Computed values

At the DFT-HSE06 level, P_Si–V_Si in 3C-SiC (3C polytype, charge -1, spin 1, about Cs symmetry, nucleus: C with 3 Si at 1.82 to 1.83 Å, 3.32 Å from the atom with the most spin) shows a principal ¹³C hyperfine coupling constant of smallest magnitude of 42.4 MHz, a ¹³C hyperfine tensor eigenvalue with the second-largest absolute value of 43.2 MHz, a principal ¹³C hyperfine coupling constant of largest magnitude of 110 MHz and a core-polarization correction to the ¹³C Fermi-contact hyperfine coupling of -25.5 MHz.
At the DFT-HSE06 level, Tc on C's site in C in Fd-3m (charge 0, spin 1/2, about D2d symmetry, nucleus: C with 4 C at 1.53 to 1.55 Å, 4.38 Å from the atom with the most spin, mean of 4 alike) shows a principal ¹³C hyperfine coupling constant of smallest magnitude of 0.73 MHz, a ¹³C hyperfine tensor eigenvalue with the second-largest absolute value of 0.80 MHz, a principal ¹³C hyperfine coupling constant of largest magnitude of 1.46 MHz and a core-polarization correction to the ¹³C Fermi-contact hyperfine coupling of 0.00 MHz.